Calculated properties

Within DFT (LDA), rhombohedral MgCaO₂ (R3̄m) (-2.4% biaxial strain in the (0001) plane) is found to have a static dielectric constant κ of 11.8.
trigonal KAgPtF₆ (P312) (on the lattice of RbAgPtF6) was studied in DFT (r2SCAN), where its static dielectric constant κ equals 5.9.
Within DFT (PBEsol), trigonal SnGeTiO₆ (P312) is found to have a static dielectric constant κ of 22.6.
Experimentally, LaYO3 (Pnma) has a static permittivity of 29 (film, La2O3 and Y2O3 combined 1:1). Within DFT (PBEsol), orthorhombic LaYO3 (Pnma) (+2.4% biaxial strain in the (001) plane, other dimensions held) is found to have a static dielectric constant κ of 43.5.
When GaSe (phase not stated) is measured, the static permittivity is 10.6 (in the basal plane). Within DFT (r2SCAN), orthorhombic gallium monoselenide (Pnnm) is found to have a static dielectric constant κ of 11.4.
monoclinic CsRbAlGaS₄ (C2) was studied in DFT (r2SCAN), where its static dielectric constant κ equals 8.1.
In the lab, unstrained MgTiO3 (R-3) shows a static permittivity of 17 (ceramic, at 5 GHz). Within DFT (PBEsol), lithium niobate-type magnesium titanium trioxide (+2% biaxial strain in the (10-10) plane, other dimensions held) is found to have a static dielectric constant κ of 23.7.
Within DFT (PBEsol), tetragonal Cd₂Zn₃S₄Se (I4̄m2) (remark: doubtful) is found to have a static dielectric constant κ of 9.9.
Within r²SCAN+D3(BJ), tetragonal K₂InH₅ (P4/mmm) is found to have a static dielectric constant κ of 9.5.
tetragonal In₂S₂Se (I4₁md) was studied in DFT (r2SCAN), where its static dielectric constant κ equals 7.5.
Within DFT (r2SCAN), trigonal BAl₃P₃As (P3m1) (remark: doubtful) is found to have a static dielectric constant κ of 10.1.
cubic beryllium peroxide (Pa3̄) was studied in AM05, where its static dielectric constant κ equals 13.1.
Within DFT (PBEsol), monoclinic Be₂HgZnTe₄ (Cm) (remark: doubtful) is found to have a static dielectric constant κ of 12.4.
Within DFT (r2SCAN), rhombohedral Na₂SrPbI₆ (R3) is found to have a static dielectric constant κ of 9.1.
SrCa2SSe2 (Immm) (-2.4% biaxial strain in the (001) plane) was studied in DFT (PBEsol), where its static dielectric constant κ equals 11.7.
monoclinic SrTa₂S₅O (Cm) (-1% uniaxial strain along [001]) was studied in DFT (PBEsol) (remark: doubtful), where its static dielectric constant κ equals 29.8.